r2SCAN meta-GGA gives a neutral silicon vacancy ($\mathrm{V_{Si}}$) (site 1 of 4) in monoclinic Hf$_2$ZrTiSi$_4$ (Pm, no. 6) (cell size N$_{atoms}$ = 32) a density of states within about 0.4 eV of the Fermi level of 0.431 states/eV per atom.